## Hf0.5Zr0.5O2 (orthorhombic) between TiN(111) contacts, O vacancy (1.4 Å outside the electrode's outer plane that the polarization points away from; nearest its centre are Ti at 2.0 Å, Hf at 2.1 Å and Ti at 2.2 Å) in a stack
PBEsol on r2SCAN geometries results
remark: atoms' shifts narrowly missed their lab check; one small model of the interface; the stack's own moments are left out
initial-state Ti 2p binding-energy shift caused by the defect (one atom 2.0 Å from the defect's centre): -0.24 eV
initial-state Hf 4f binding-energy shift caused by the defect (one atom 2.1 Å from the defect's centre): -0.13 eV
initial-state Ti 2p binding-energy shift caused by the defect (one atom 2.2 Å from the defect's centre): -0.26 eV
initial-state Ti 2p binding-energy shift caused by the defect (one atom 2.4 Å from the defect's centre): -0.15 eV
initial-state Hf 4f binding-energy shift caused by the defect (one atom 2.5 Å from the defect's centre): -0.26 eV
initial-state O 1s binding-energy shift caused by the defect (mean over 2 atoms 2.7 Å from the defect's centre): 0.09 eV